According to HSE06, MnPt2Zr (I4/mmm, #139) (remark: doubtful: it includes the strain energy of another functional's geometry) has an E_f of -0.99 eV per atom.

At the r2SCAN+D3(BJ) level, Ni2Te3V (P21/m, #11) shows an E_f of -0.33 eV per atom.